Calculated properties

[DFT-PBEsol] AlGa₅Li₂Mg₂ [P4/mmm]: enthalpy of formation = -0.17 eV atom⁻¹
[r2SCAN+rVV10 with independent particles and HSE06's gap] rhombohedral K₂O₃Sn₂, gap: HSE06, wavelength: 589, thickness: 500: ε∞ (IPA) = 4.65